Simulation summary

CoCuSn$_2$ (No. 164), -1.5% equibiaxial strain in (11-20) | r2SCAN | strain perpendicular to the (11-20) plane: 1.633 %
InGa$_3$Al$_2$As$_6$ (No. 156), -0.5% equibiaxial strain in (11-20) | r2SCAN | strain perpendicular to the (11-20) plane: 0.303 %
SrGeMoO$_6$ (No. 149), -1.5% equibiaxial strain in (11-20) | PBE | strain perpendicular to the (11-20) plane: 1.322 %
ScTaC$_2$ (No. 194), -0.5% equibiaxial strain in (11-20) | PBE | strain perpendicular to the (11-20) plane: 0.308 %
Y$_2$ScInN$_4$ (No. 160), -0.5% equibiaxial strain in (11-20) | PBE | strain perpendicular to the (11-20) plane: 0.290 %
Hf4C3N (R-3m), -2.4% biaxial strain in the (11-20) plane | PBEsol | strain perpendicular to the (11-20) plane: 1.270 %
VMoC (No. 156), -0.5% equibiaxial strain in (11-20) | PBE | strain perpendicular to the (11-20) plane: 0.265 %
AgInTe$_2$ (No. 160), +1.6% equibiaxial strain in (11-20) | PBE | strain perpendicular to the (11-20) plane: -1.617 %